DFT results

formula	space group	system	functional	remark	result
alpha-Al2O3	R-3c	substitutional chromium impurity at the aluminum site, charge +2, spin 1/2, about C1 symmetry, nucleus: O with 1 Cr at 1.78 Å and 3 Al at 1.92 to 2.16 Å, 1.78 Å from the atom with the most spin	r2SCAN on HSE06 geometries	in a test radical the isotropic part was over 25% off the all-electron value	Fermi contact hyperfine coupling a_iso of ¹⁷O 1.86 MHz; ¹⁷O anisotropic hfi parameter (A∥ − a)/2 -12.0 MHz
tetragonal GeO2	-	substitutional manganese impurity at the germanium site, charge 0, spin 3/2, about D2h symmetry, nucleus: O with 3 Ge at 1.88 to 1.92 Å, 4.32 Å from the atom with the most spin, mean of 2 alike	r2SCAN on HSE06 geometries	in a test radical the isotropic part was over 25% off the all-electron value	Fermi contact hyperfine coupling a_iso of ¹⁷O 0.39 MHz; ¹⁷O anisotropic hfi parameter (A∥ − a)/2 0.21 MHz
monoclinic HfO2	P21/c	F on O's site next to Mg on Hf's site, charge 0, spin 1/2, on the O site with 3 Hf at a mean 2.08 Å, about C1 symmetry, nucleus: O with 3 Hf at 2.04 to 2.18 Å, 2.64 Å from the atom with the most spin	PBEsol on HSE06 geometries	this charge is never the stable one	Fermi contact hyperfine coupling a_iso of ¹⁷O -9.38 MHz; ¹⁷O anisotropic hfi parameter (A∥ − a)/2 -15.0 MHz; N↑ − N↓ in the atom's Voronoi cell 0.095 electrons
alpha-quartz SiO2	P3_221	substitutional hafnium impurity at the silicon site next to the oxygen self-interstitial, charge +2, spin 1, about C1 symmetry, nucleus: O with 1 O at 1.22 Å and 1 Si at 1.90 Å, 1.22 Å from the atom with the most spin	PBEsol on HSE06 geometries	-	Fermi contact hyperfine coupling a_iso of ¹⁷O -27.7 MHz; ¹⁷O anisotropic hfi parameter (A∥ − a)/2 30.6 MHz; ¹⁷O CQ -9.67 MHz; N↑ − N↓ in the atom's Voronoi cell 0.684 electrons
monoclinic ZrO2	P2_1/c	substitutional manganese impurity at the zirconium site, charge +2, spin 1/2, about C1 symmetry, nucleus: O with 1 Mn at 1.87 Å and 2 Zr at 2.10 Å, 1.87 Å from the atom with the most spin	DD-PBE0 on HSE06 geometries	the ground state is unsure; may be spin-contaminated	Fermi contact hyperfine coupling a_iso of ¹⁷O 1.88 MHz; ¹⁷O anisotropic hfi parameter (A∥ − a)/2 13.2 MHz; ¹⁷O CQ -4.33 MHz; N↑ − N↓ in the atom's Voronoi cell -0.022 electrons
rutile TiO2	P42/mnm	Ru on Ti's site, charge 0, spin 1, about D2h symmetry, nucleus: O with 3 Ti at 1.95 to 1.98 Å, 4.08 Å from the atom with the most spin, mean of 8 alike	r2SCAN on HSE06 geometries	in a test radical the isotropic part was over 25% off the all-electron value	Fermi contact hyperfine coupling a_iso of ¹⁷O -0.37 MHz; ¹⁷O anisotropic hfi parameter (A∥ − a)/2 -0.34 MHz
hafnon (HfSiO4)	-	substitutional fluorine impurity at the oxygen site next to silicon on the hafnium site, charge 0, spin 1/2, about C1 symmetry, nucleus: O with 1 Si at 1.61 Å and 1 Hf at 2.04 Å, 2.49 Å from the atom with the most spin	r2SCAN on HSE06 geometries	in a test radical the isotropic part was over 25% off the all-electron value	Fermi contact hyperfine coupling a_iso of ¹⁷O -30.6 MHz; ¹⁷O anisotropic hfi parameter (A∥ − a)/2 -5.88 MHz
zircon-type ZrSiO4	-	substitutional lanthanum impurity at the zirconium site next to the hydrogen interstitial, charge +1, spin 1/2, about C1 symmetry, nucleus: O with 1 Si at 1.68 Å, 1 Zr at 2.22 Å and 1 La at 2.58 Å, with the most spin	PBEsol on HSE06 geometries	this charge is never the stable one	Fermi contact hyperfine coupling a_iso of ¹⁷O -27.8 MHz; ¹⁷O anisotropic hfi parameter (A∥ − a)/2 -47.5 MHz; ¹⁷O CQ -4.20 MHz; N↑ − N↓ in the atom's Voronoi cell 0.311 electrons
bixbyite In2O3	Ia-3	N on O's site next to Zn on In's site, charge -1, spin 1/2, on the In site with 6 O at a mean 2.19 Å, about C1 symmetry, nucleus: O with 3 In at 2.13 to 2.22 Å and 1 Zn at 2.20 Å, 2.92 Å from the atom with the most spin	DD-PBE0 on HSE06 geometries	-	Fermi contact hyperfine coupling a_iso of ¹⁷O -7.57 MHz; ¹⁷O anisotropic hfi parameter (A∥ − a)/2 -4.24 MHz; ¹⁷O CQ 1.59 MHz; N↑ − N↓ in the atom's Voronoi cell 0.022 electrons
wurtzite ZnO	P63mc	Ag on Zn's site next to Li on Zn's site, charge -1, spin 1/2, about Cs symmetry, nucleus: O with 3 Zn at 1.94 to 1.95 Å and 1 Ag at 2.31 Å, 2.31 Å from the atom with the most spin, mean of 2 alike	HSE06 hybrid DFT	-	Fermi contact hyperfine coupling a_iso of ¹⁷O -22.8 MHz; ¹⁷O anisotropic hfi parameter (A∥ − a)/2 -13.6 MHz; N↑ − N↓ in the atom's Voronoi cell 0.076 electrons; s-orbital spin population in the atom's PAW sphere 0.003 electrons; l = 1 component of the spin population in the atom's PAW sphere 0.070 electrons
β-Ga2O3	-	substitutional magnesium impurity at the gallium site next to a substitutional zinc impurity at the gallium site, charge 0, spin 1, on the Ga site with 4 O at a mean 1.84 Å and the Ga site with 6 O at a mean 2.00 Å, about C1 symmetry, nucleus: O with 2 Ga at 1.90 to 2.06 Å and 1 Zn at 2.01 Å, 3.15 Å from the atom with the most spin	r2SCAN on HSE06 geometries	the ground state is unsure; in a test radical the isotropic part was over 25% off the all-electron value	Fermi contact hyperfine coupling a_iso of ¹⁷O -47.5 MHz; ¹⁷O anisotropic hfi parameter (A∥ − a)/2 -50.0 MHz
hexagonal La2O3	-	substitutional silicon impurity at the lanthanum site next to a substitutional zirconium impurity at the lanthanum site, charge +1, spin 1/2, about Cs symmetry, nucleus: O with 1 Zr at 2.04 Å and 3 La at 2.42 to 2.47 Å, 2.04 Å from the atom with the most spin, mean of 2 alike	r2SCAN on HSE06 geometries	this charge is never the stable one; in a test radical the isotropic part was over 25% off the all-electron value	Fermi contact hyperfine coupling a_iso of ¹⁷O -5.77 MHz; ¹⁷O anisotropic hfi parameter (A∥ − a)/2 -4.86 MHz
rutile SnO2	-	substitutional vanadium impurity at the tin site, charge 0, spin 1/2, about D2h symmetry, nucleus: O with 1 V at 1.97 Å and 2 Sn at 2.08 Å, 1.97 Å from the atom with the most spin, mean of 4 alike	HSE06 hybrid DFT	-	Fermi contact hyperfine coupling a_iso of ¹⁷O 5.39 MHz; ¹⁷O anisotropic hfi parameter (A∥ − a)/2 -2.30 MHz; ¹⁷O CQ 4.87 MHz; electric field gradient asymmetry parameter 0.24; N↑ − N↓ in the atom's Voronoi cell -0.001 electrons; s-orbital spin population in the atom's PAW sphere -0.001 electrons
cubic Y2O3	Ia-3	substitutional zinc impurity at the yttrium site, charge 0, spin 1/2, on the Y site with 6 O at a mean 2.28 Å, about C1 symmetry, nucleus: O with 4 Y at 2.26 to 2.37 Å, 2.79 Å from the atom with the most spin	r2SCAN on HSE06 geometries	a lower, rearranged state exists; in a test radical the isotropic part was over 25% off the all-electron value	Fermi contact hyperfine coupling a_iso of ¹⁷O -18.1 MHz; ¹⁷O anisotropic hfi parameter (A∥ − a)/2 -16.0 MHz
HfZrO4	Pc	Ga on Hf's site next to Si on Hf's site, polar orthorhombic phase, Hf and Zr in alternate (001) planes, charge 0, spin 1/2, about C1 symmetry, nucleus: O with 1 Si at 1.91 Å, 1 Hf at 2.10 Å, 1 O at 2.17 Å and 1 Zr at 2.23 Å, 2.17 Å from the atom with the most spin	DD-PBE0 on HSE06 geometries	a lower, rearranged state exists	Fermi contact hyperfine coupling a_iso of ¹⁷O -59.5 MHz; ¹⁷O anisotropic hfi parameter (A∥ − a)/2 -46.5 MHz; ¹⁷O CQ -3.36 MHz; N↑ − N↓ in the atom's Voronoi cell 0.277 electrons
InGaZnO4	P2/m	Hf on In's site next to Zn on Ga's site, Ga and Zn ordered in rows, charge +1, spin 1/2, on the In site with 6 O at a mean 2.19 Å, about Cs symmetry, nucleus: O with 1 Ga at 1.94 Å and 2 Zn at 2.05 Å, with the most spin	PBEsol on HSE06 geometries	not a gapped ground state in this method	Fermi contact hyperfine coupling a_iso of ¹⁷O -19.3 MHz; ¹⁷O anisotropic hfi parameter (A∥ − a)/2 -58.3 MHz; ¹⁷O CQ -3.33 MHz; N↑ − N↓ in the atom's Voronoi cell 0.424 electrons
antiferrodistortive SrTiO3	-	substitutional osmium impurity at the titanium site, charge -1, spin 1/2, about C4h symmetry, nucleus: O with 2 Ti at 1.94 to 1.98 Å and 2 Sr at 2.67 to 2.70 Å, 4.26 Å from the atom with the most spin, mean of 4 alike	DD-PBE0 on HSE06 geometries	some of the distortion may be the host's own	Fermi contact hyperfine coupling a_iso of ¹⁷O -0.51 MHz; ¹⁷O anisotropic hfi parameter (A∥ − a)/2 -0.62 MHz; ¹⁷O CQ -0.98 MHz; N↑ − N↓ in the atom's Voronoi cell 0.004 electrons